We ran PBE0-D3(BJ)/SMD//B3LYP-D4 on the aqueous-phase reaction of the F⁻ ion with the hydrogen-terminated Si10 cage that cleaves the SiH2-Si bond at an edge site representing the (100) surface (reactants plus 3 explicit H2O, etchant conc. 1 M, direct non-adduct route) (remark: this method missed its lab check) and found that its ΔG‡ at 25 °C (maximum rise in G from the reactants or any prior minimum) is 104.0 kJ/mol and its base-10 logarithm of the per-bond Eyring rate in s⁻¹ at 25 °C and an etchant concentration of 1 mol L⁻¹ is -5.4.

We ran PBE0-D3(BJ)/SMD//B3LYP-D4 on the aqueous cleavage of the In-N bond of [In(OH)3-NH2]⁻ (a cluster model of InN in an alkali) by water (hydrolysis in pure water, 3 additional explicit water molecules) (remark: this method missed its lab check; the metal has fewer neighbors than in many solids, so may react far more easily than its film; the metal may hold too few waters; ωB97M-V's barriers on metals are below measured ones) and found that its ΔG‡ at 25 °C (maximum rise in G from the reactants or any prior minimum) is 25.7 kJ/mol and its decadic logarithm of the Eyring–Polanyi rate per bond in s⁻¹ at 25 °C in neat water is 8.3.

We ran PBE0-D3(BJ)/SMD//B3LYP-D4 on the aqueous cleavage of the Zn-O bond of Zn(OH)(H2O)2-OZn(OH)(H2O)2 (a cluster model of an oxide of In, Ga, Zn or Sn, such as IGZO or ITO) by acetic acid (with 3 extra explicit water molecules and 1 M etchant, route where the new group first attaches to the metal) (remark: this method missed its lab check; the metal has fewer neighbors than in many solids, so may react far more easily than its film; the metal may hold too few waters; ωB97M-V's barriers on metals are below measured ones; forms with a further bridge, which can be much lower, were left out) and found that its ΔG‡ at 25 °C (maximum rise in G from the reactants or any prior minimum) is 23.8 kJ/mol and its base-10 logarithm of the per-bond Eyring rate in s⁻¹ at 25 °C and an etchant concentration of 1 mol L⁻¹ is 8.6.

We ran DLPNO-CCSD(T)/CBS//B3LYP-D4 plus ωB97M-V/SMD solvation on the reaction of SiF3-N(SiH3)2 (SiN cluster model) with liquid water to break the Si-N bond (associative mechanism, in pure water, 3 extra water molecules treated explicitly) (remark: this method missed its lab check; ωB97M-V's Si-N barriers are far below those from measured etch rates) and found that its ΔG‡ at 25 °C (maximum rise in G from the reactants or any prior minimum) is 45.9 kJ/mol and its decadic logarithm of the Eyring–Polanyi rate per bond in s⁻¹ at 25 °C in neat water is 4.7.

We ran LC-ωPBE-D3(BJ)/SMD//B3LYP-D4 on the aqueous oxidation of the Si-H bond of Si(GeH3)2(OH)-H (a cluster model of SiGe) by H2O2 (3 further explicit waters, etchant at 1 mol/L, an alternative to the lowest path found, multistep oxidation) (remark: this method missed its lab check) and found that its ΔG‡ at 25 °C (maximum rise in G from the reactants or any prior minimum) is 151.1 kJ/mol.

When H3O⁺-assisted hydrolytic Si–C bond rupture in aqueous medium (Si(CH2SiH3)2F-CH2SiH3 cluster for SiC or SiCO) (reactants plus 3 explicit H2O, etchant conc. 1 M, direct non-adduct route) is calculated with ωB97M-V/C-PCM//B3LYP-D4 (remark: this method missed its lab check; probably too high, as the hydronium must stay beside the bond), the ΔG‡ at 25 °C (maximum rise in G from the reactants or any prior minimum) is 175.1 kJ/mol and the base-10 logarithm of the per-bond Eyring rate in s⁻¹ at 25 °C and an etchant concentration of 1 mol L⁻¹ is -17.9.

When the aqueous cleavage of the Si-O bond of SiF3-OSiF3 (a cluster model of SiO2) by water (3 further explicit waters, in pure water, an alternative to the lowest path found, associative path) is calculated with ωB97M-V/C-PCM//B3LYP-D4 (remark: this method missed its lab check; rough, as a constrained structure stands in for a saddle), the ΔG‡ at 25 °C (maximum rise in G from the reactants or any prior minimum) is 33.4 kJ/mol.

We ran ωB97M-V/C-PCM//B3LYP-D4 on the reaction in which H2O2 oxidizes the Si-Si bond of the silicon model cluster SiH(SiH3)2-SiH3 in water (microsolvated by 3 additional H2O, c(etchant) = 1 mol/L, oxidation in multiple steps) (remark: this method missed its lab check) and found that its ΔG‡ at 25 °C (maximum rise in G from the reactants or any prior minimum) is 139.4 kJ/mol and its base-10 logarithm of the per-bond Eyring rate in s⁻¹ at 25 °C and an etchant concentration of 1 mol L⁻¹ is -11.6.

We ran LC-ωPBE-D3(BJ)/SMD//B3LYP-D4 on the aqueous cleavage of the Si-O bond of Si(CH=CH2)(OH)2-OSiH3 (a cluster model of a low-k film or a silane's monolayer) by HF with H3O⁺ (extra explicit H2O: 3, etchant: 1 mol/L, preassociated, mechanism: associative) (remark: this method missed its lab check) and found that its ΔG‡ at 25 °C (maximum rise in G from the reactants or any prior minimum) is 68.7 kJ/mol and its log10 of the per-bond transition state theory rate in s⁻¹ at 25 °C with 1 M preformed etchant complex is 0.7.

We ran ωB97M-V/C-PCM//B3LYP-D4 on the oxidation of the Si-Si bond in the silicon cluster model SiH2(SiH3)-SiH3 by aqueous H2O2/NH3 (3 more explicit waters, c(etchant) = 1 mol/L, etchant preassembled, oxidation in multiple steps) (remark: this method missed its lab check) and found that its ΔG‡ at 25 °C (maximum rise in G from the reactants or any prior minimum) is 90.6 kJ/mol and its log10 of the per-bond transition state theory rate in s⁻¹ at 25 °C with 1 M preformed etchant complex is -3.1.

We ran LC-ωPBE-D3(BJ)/SMD//B3LYP-D4 on the aqueous oxidation of the Ge-Si bond of Ge(SiH3)(OH)2-SiH3 (a cluster model of SiGe) by peracetic acid (3 further explicit waters, etchant at 1 mol/L, an alternative to the lowest path found, multistep oxidation) (remark: this method missed its lab check; ωB97M-V's barriers for Ge and SiGe are far above those from measured etch rates) and found that its ΔG‡ at 25 °C (maximum rise in G from the reactants or any prior minimum) is 96.1 kJ/mol.

When H3PO4 attack on a Ge(OH)3-OSi(OH)3 cluster representing oxidized SiGe with Ge–O bond rupture in aqueous medium (3 added explicit waters, c(etchant) = 1 mol/L, associative path instead of the lowest path located) is calculated with ωB97M-V/C-PCM//B3LYP-D4 (remark: this method missed its lab check), the ΔG‡ at 25 °C (maximum rise in G from the reactants or any prior minimum) is 40.4 kJ/mol.